With r2SCAN ΔSCF on r2SCAN+rVV10 geometries, we obtain for a Mo atom (bonded to 6 F, and to O of the surface) of intact adsorbed MoF6 on bare h-La2O3(0001) (surface coverage 0.83 nm⁻²) (remark: not checked against measurements; partly dissociated, with a bond stretched by over 18%; at best metastable, as a reacted form is lower; a bond of the surface opens; less sure for a transition metal in a compound) an initial-state Mo 3d5/2 chemical shift referenced to Mo bonded to 6 F atoms in the free MoF6 molecule of -2.76 eV. With r2SCAN ΔSCF on r2SCAN+rVV10 geometries, we obtain for a Mo atom (bonded to 2 O and 2 Cl, and to S of the surface) of intact adsorbed MoO2Cl2 on bare zinc-blende ZnS(110) (surface coverage 0.82 nm⁻²) (remark: not checked against measurements; less sure for a transition metal in a compound) an initial-state term of the Mo 3d5/2 BE shift against Mo with bonds to 2 O and 2 Cl in MoO2Cl2 vapour of 0.66 eV.